Calculated properties

Compound	Space group	Case	Theory	Remark	Result
Co₃Ni	No. 187	-	r²SCAN	-	density of states within about 0.4 eV of the Fermi level 0.776 states/eV per atom; spin polarisation near the Fermi level -70.97 %; largest spin moment on one atom 1.858 μB
Ta₆W₅Co	No. 71	-	GGA-PBEsol	-	transverse speed of sound in a polycrystal 2.446 km/s; elastic Debye temperature 322.7 K
CaSb₂F₁₂	No. 2	freestanding sheet, 1 layer	LDA	-	ionization potential 10.83 eV
Sc₅Ir₄Pd	No. 123	-	r²SCAN	doubtful	density of states within about 0.2 eV of the Fermi level 0.261 states/eV per atom
HgGa₂Se₂Te₂	No. 5	neutral interstitial Ar atom (Arᵢ), 35-atom cell, from the pure elements	N12	doubtful: it includes the strain energy of another functional's geometry	formation energy 2.12 eV
LiYB₄H₁₆	No. 111	neutral H-site vacancy (V(H)) (site 1 of 3), 44-atom cell	HSE06+D3(BJ)	-	calculated widest gap near the Fermi level 3.076 eV; calculated gap between filled and empty levels 2.521 eV; net spin moment of the cell 1 μB; largest spin moment on one atom 0.307 μB
AgAlSiO₄	No. 82	B-on-Si substitution (B(Si)), 1 in 5	DD-PBE0	-	calculated widest gap near the Fermi level 3.703 eV; calculated gap between filled and empty levels 1.314 eV; net spin moment of the cell 1 μB; largest spin moment on one atom 0.121 μB
ZrVSe₄	No. 4	(100) surface, 11.1 Å film	PBEsol+DMFT	doubtful: the cells may differ in a second way, such as a distortion that only some of them made, so their differences needn't come from the stated change	largest lasting moment of a d shell in the paramagnet 0.972 μB; mass enhancement of the quasiparticles 1.892
Sc₆NiGa₂	No. 189	neutral Ga-site vacancy (V(Ga)), 27-atom cell	GAM	-	density of states within about 0.4 eV of the Fermi level 1.437 states/eV per atom; net spin moment of the cell 0.004 μB; largest spin moment on one atom 0.001 μB
Hf₃Ti₃VN₇	No. 160	-	PET-OMat-S (machine-learned potential)	-	bulk modulus 255 GPa
YLu₂Sc₃Pd₆	No. 71	-	PET-MAD-S 1.6 (machine-learned potential)	-	bulk modulus 91 GPa
TlHfS2F	P21/m	(010) surface, 7.3 Å film	GGA-PBEsol	-	ionization potential 5.91 eV
Pb₈S₅SeTe₂	No. 10	neutral Te-on-S antisite (Te(S)) (site 3 of 3), 32-atom cell	r²SCAN	-	mean outward shift of the defect site's first shell of neighbours 0.138 Å; largest shift of a host atom 0.146 Å
LaCo4B4	P42/n	-	LDA	doubtful: it includes the strain energy of another functional's geometry	formation energy -0.52 eV per atom
Y₂Sb	No. 139	Bi-on-Sb substitution (Bi(Sb)), 1 in 10	PET-MAD-S 1.6 (machine-learned potential)	-	substitution energy 0.64 eV
Fr₂TaSCl₅	No. 107	neutral Cl interstitial (Clᵢ), 36-atom cell	mTASK	-	calculated widest gap near the Fermi level 2.738 eV; calculated gap between filled and empty levels 0.000 eV
Rb₆Tl₃AsP₂	No. 5	-	PBEsol+D3	doubtful: it includes the strain energy of another functional's geometry	energy of mixing from Rb2TlAs and Rb2TlP in the Amm2 structure 0.349 meV/atom
Ca₅Mg₄Y	No. 123	-	r2SCAN+D3(BJ)-ATM	-	density of states within about 0.4 eV of the Fermi level 1.009 states/eV per atom
Pd2Te3	R-3c	Br substituting for Te, 1 in 18	MS-PBEl	doubtful: it includes the strain energy of another functional's geometry	substitution energy 0.50 eV
TaTi₂O₆	No. 136	(001) surface, 13.4 Å film	GGA-PBEsol	doubtful	surface energy 1.26 J/m²
AuCu₅	No. 189	neutral Cu-site vacancy (V(Cu)) (next to 3 Au and 9 Cu), 36-atom cell	GGA-PBEsol	-	density of states within about 0.4 eV of the Fermi level 0.303 states/eV per atom
CaZrV₂O₈	No. 119	Ti-on-vanadium substitution (Ti(V)) (site 1 of 2), 1 in 6	GGA-PBEsol	-	substitution energy 1.11 eV
Mg₄ZnSn₃	No. 123	-	rev-vdW-DF2	doubtful: it includes the strain energy of another functional's geometry	formation energy -0.04 eV per atom
CsK₂CdF₅	No. 71	neutral F-site vacancy (V(F)) (next to 1 Cd), 36-atom cell	r²SCAN	-	largest shift of a host atom 0.361 Å
Cd₃Zn₂S₂Se₃	No. 160	(11-20) surface, 6.1 Å film	GGA-PBEsol	-	electron affinity 4.02 eV
ordered Zr₀.₇₅Ti₀.₂₅S₂	-	freestanding sheet	LDA	-	ionization potential 6.55 eV
Pt₃Cu₂	No. 12	-	MS1	-	density of states within about 0.4 eV of the Fermi level 0.775 states/eV per atom
Sn3GeSi6	Cm	neutral Si vacancy (site 4 of 6), 30-atom cell	GGA-PBEsol	-	calculated gap between filled and empty levels 0.000 eV
LaTaSi₃	-	(11-20) slab, about 9 Å thick (on the ordered crystal's own axes), with Sn for the outermost Si	HISS	-	work function 4.29 eV
Na₂MnSnBr₆	No. 146	neutral Br-on-Sn antisite (Br(Sn)), 40-atom cell	MS1	doubtful	net spin moment of the cell 17 μB; largest spin moment on one atom 4.483 μB
Mg₂Au₄Sn	No. 12	Ag-on-Au substitution (Ag(Au)) (next to 8 Au and 6 Mg), 1 in 24	HSE	-	substitution energy 0.08 eV
Cu3AgZn2Si2S8	C2	-	AM05	doubtful	hole mass (harmonic mean over directions) 2.088 m_e